KFeF3 (Pm-3m), Ba substituting for K, 1 in 8 by r²SCAN => spin polarisation near the Fermi level -99.90 %, net spin moment of the cell 31 μB, largest spin moment on one atom 3.496 μB
Co2Al2Ge (P-3m1) by r²SCAN => density of states within about 0.4 eV of the Fermi level 0.591 states/eV per atom